Calculated properties

| Crystal | Symmetry | Case | Functional | Interaction energy of the pair (negative for attraction) [eV] |
|---|---|---|---|---|
| triclinic As1 Ga6 In2 Se7 | P1 | middle pair | PET-OMat-S+D3(BJ) (machine-learned potential) | 0.342 |